First-principles data

a single Co adatom on one layer of pseudomorphic Ir on Cu(111)
functional: DFT-PBEsol
remark: the same calculation in r2SCAN+rVV10 missed its lab check on metal adatoms; probably depends on the cell's size; the added element's arrangement is assumed
adsorption energy from the free atom (negative if bound): -4.603 eV

adsorbed Mo monomer on a pseudomorphic Cu double layer on Pt(111)
functional: RPBE
remark: the same calculation in r2SCAN+rVV10 missed its lab check on metal adatoms; the adatom is metastable, as it's lower once it enters or rearranges the surface; it's partly embedded in the top layer; functionals disagree on its spin; the added element's arrangement is assumed
adsorption energy from the free atom (negative if bound): -2.303 eV

a single Pt adatom on Au(111)
functional: RPBE
remark: the same calculation in r2SCAN+rVV10 missed its lab check on metal adatoms
adsorption energy from the free atom (negative if bound): -3.318 eV